First-principles data

At the PBEsol+DMFT level, orthorhombic TiNbFe₃Pt₃ (Pmm2, #25) (1/1 superlattice) shows a largest lasting moment of a d shell in the paramagnet of 1.719 μB, a largest instantaneous moment of a d shell of 2.309 μB and a mass enhancement of the quasiparticles of 2.603.
According to LDA, trigonal TiNb (P3̄m1, #164) (4/4 superlattice) has a density of states within about 0.4 eV of the Fermi level of 1.436 states/eV per atom.
At the PET-OMAD-S (machine-learned potential) level, orthorhombic NbVReMoB₄ (Amm2, #38) (2/2 superlattice) shows an energy of formation of -0.64 eV per atom.
According to PET-OMat-S (machine-learned potential), trigonal TaNbCrMoC₂ (P3m1, #156) (1/1 superlattice) has a shear modulus (Hill average) of 103.2 GPa, a Young's modulus (Hill average) of 269.0 GPa, an elastic constant C11 of 414.3 GPa, an elastic constant C12 of 124.6 GPa, an elastic constant C13 of 147.9 GPa and an elastic constant C33 of 385.2 GPa.
At the r2SCAN+rVV10 level, a nanosheet of PbAt₂ shows an ionization potential of 6.10 eV.
According to PET-OMat-S+D3(BJ) (machine-learned potential), monoclinic Sr₂CeZrN₄ (P2/m, #10) (1/1 superlattice) has an energy of formation of -1.43 eV per atom.
According to PBEsol, monoclinic Ga₄AsPSb₂ (C2/m, #12) (1/1 superlattice) has a density of 6.435 g/cm³, a mean distance to the nearest neighbour of 2.653 Å, a lattice constant a of 6.462 Å, a lattice constant b of 3.737 Å, a lattice constant c of 13.59 Å and a β of the conventional cell of 98.92 °.
At the r2SCAN level, tetragonal SnS₂ (I4̄2d, #122) shows a bulk modulus of 15 GPa. When SnS2 (berndtite, P-3m1) is measured, the bulk modulus is 29 GPa (single crystal, isothermal, linear P-V fit to 5 GPa, static compression).
At the PBEsol level, tetragonal Ni₂ZnHgGa₂ (P4̄m2, #115) (2/2 superlattice) shows a reflectance at 589 nm of 40.10 %, a refractive index at 589 nm of 2.611, an extinction coefficient at 589 nm of 2.097, a refractive index at 193 nm of 0.964 and an extinction coefficient at 193 nm of 2.000.
According to PBEsol, orthorhombic MgFePd₂ (Pmmm, #47) (remark: not the ground state; doubtful) has a magnetocrystalline anisotropy (positive for an easy axis) of 0.062 meV/atom and a magnetocrystalline anisotropy per volume (positive for an easy axis) of 0.689 MJ/m³.
According to WC, tetragonal TaNbAu₈Ag₂ (P4/mmm, #123) (1/1 superlattice) has a density of states within about 0.4 eV of the Fermi level of 0.477 states/eV per atom.
At the HSE12s level, orthorhombic Ir₂Co₃Ni₃ (Pmm2, #25) (1/1 superlattice) shows a calculated band gap of 0.00 eV.
At the PBEsol level, pyrite IrO₂ shows a calculated band gap of 0.00 eV. Measurements on IrO2 (rutile, P42/mnm) find a band gap of 0 eV (metallic, no gap).
According to MS2, monoclinic Ba₂CPNIBr (Cm, #8) (1/1 superlattice) has an energy of formation of -1.28 eV per atom.
At the DD-RSH-CAM level, Pt2SnGeO2 (Pc) (1 + 1 superlattice) shows a calculated band gap of 1.23 eV.
At the PBEsol level, orthorhombic BaS₃ (Aea2, #41) shows an energy of formation of -1.11 eV per atom.
At the WC level, Sn2MoWO8 (Pmm2) (2 + 2 superlattice) (remark: doubtful: it includes the strain energy of another functional's geometry) shows an energy of formation of -1.73 eV per atom.
At the PBEsol level, trigonal ordered Mg₀.₅Zn₀.₅O (P3m1, #156) (2/2 superlattice) shows a shear modulus (Hill average) of 43.24 GPa, a Young's modulus (Hill average) of 116.9 GPa, a Poisson's ratio (Hill average) of 0.351, a longitudinal speed of sound in a polycrystal of 6.647 km/s, a transverse speed of sound in a polycrystal of 3.183 km/s and an elastic Debye temperature of 467.6 K.
At the MACE-MPA-0 (machine-learned potential) level, monoclinic MgPb₂SnSe₄ (C2/m, #12) shows a volume of 27.3 Å³ per atom.
According to r2SCAN, monoclinic Hf₂CoPt (P2₁/m, #11) has a density of 14.88 g/cm³, a mean distance to the nearest neighbour of 2.642 Å, a lattice constant a of 5.295 Å, a lattice constant b of 4.173 Å, a lattice constant c of 6.540 Å and a β of the conventional cell of 109.2 °.
According to LDA, monoclinic Ti₂HfTaC₂N₂ (Cm, #8) (1/1 superlattice) has a density of states within about 0.4 eV of the Fermi level of 0.357 states/eV per atom.
At the AM05 level, tetragonal BaCoRhP₂ (I4̄m2, #119) shows a density of states within about 0.4 eV of the Fermi level of 0.749 states/eV per atom.
According to PBEsol, rhombohedral Mg₂CoCd₃ (R3̄m, #166) has a net moment of 0.12 μB per atom.
According to r2SCAN, tetragonal Mn₂CoRhZn₄ (P4/mmm, #123) (2/2 superlattice) has an energy of formation of -0.23 eV per atom.